First-principles data

Compound, Space group, Method, Remark, Harmonic mean of the directional hole effective masses [m_e]
Sn2Se3S, Cm, PBE+D3(BJ), doubtful, 0.614